Simulation summary

| crystal | symmetry | method | refr. index | Δn |
|---|---|---|---|---|
| bismuth tungstate | Aea2 | r2SCAN, of the electrons alone, at long wavelengths | 2.380 | 0.046 |